Calculated properties

Q: What does r2SCAN meta-GGA give for tungsten carbide (WC) (P-6m2) (WC structure, uniaxial tensile stress along [0001] superimposed on a constant 8 GPa hydrostatic pressure, stress and strain measured from the pressurized state) (remark: past the first instability in r2SCAN)?
A: The ΔV/V0 at 15% tensile strain is 9.9 %, the ΔV/V0 at 17.5% tensile strain is 11.5 %, the ΔV/V0 at 20% tensile strain is 13.1 %, the ΔV/V0 at 22.5% tensile strain is 14.4 %, the ΔV/V0 at 25% tensile strain is 15.6 % and the ΔV/V0 at 27.5% tensile strain is 16.9 %.

Q: What does RPBE//r2SCAN+rVV10 give for the reaction SiH2Cl2(g) → SiH2Cl* + Cl* (dissociative adsorption; the two halves go to facing atoms of two dimer rows) at whichever two nearby dimer atoms give the lowest path (bare Si and bare Si) on clean silicon (001) 2×1 surface under an equibiaxial in-plane strain of +3.0% (slab model with a 2.51 nm² lateral cell) (remark: r2SCAN+rVV10 missed its lab check on barriers; a bare dimer is flat rather than buckled in some state; a barrierless path may exist; on this stretched face a flat dimer may be lower)?
A: The back-reaction barrier (largest minimum-to-saddle climb) is 1.85 eV.

Task: estimate the r2SCAN ΔSCF on r2SCAN+rVV10 geometries result for a C atom (in C2H3O2; bonded to 3 H and C) of reacted acetic acid (split into C2H3O2 (on Si) and H (on N)) on a-Si3N4 carrying 4.3 F and 4.3 NH per square nanometre (adsorbate coverage of 0.86 per nm²) (remark: not checked against measurements; one small patch, and a learned potential made the glass; the surface is metastable, as it has a lower form; other products may be lower).
Answer: C 1s binding energy shift relative to C bonded to 3 H and C in gas-phase AcOH -0.91 eV, initial-state C 1s binding energy shift with respect to C bound to 3 H and another C in gaseous AcOH 0.14 eV and relaxation contribution to the C 1s chemical shift, referenced to carbon bonded to 3 H and one C in the free AcOH molecule -1.05 eV

Task: estimate the r2SCAN ΔSCF on r2SCAN+rVV10 geometries result for a C atom (in a molecule with no bond to the surface; bonded to H, 2 C and Hf; one of 10 alike) of intact adsorbed HfCp2Cl2 on a-SiO2 functionalized with OH at 4.1 groups/nm² (adsorbate coverage of 0.69 per nm²) (remark: not checked against measurements; one small patch, and a learned potential made the glass; the surface is metastable, as it has a lower form).
Answer: core-level C 1s binding-energy shift (relative to C bonded to H, 2 C and Hf in gaseous HfCp2Cl2) -0.47 eV and initial-state part of the C 1s shift (relative to C bonded to H, 2 C and Hf in gaseous HfCp2Cl2) 0.14 eV